Calculated properties

When a (10-10) slab of hexagonal Bi2GaHf6 (P-62m, no. 189) (slab thickness = 6.6 Å) is calculated with TASK, the density of states within about 0.2 eV of the Fermi level is 0.666 states/eV per atom.